Lu8Si5C (I-4) by r2SCAN => calculated band gap 0.0 eV
Cs2ThAu2Te4 (C2/m) by r2SCAN50 => calculated band gap 3.4 eV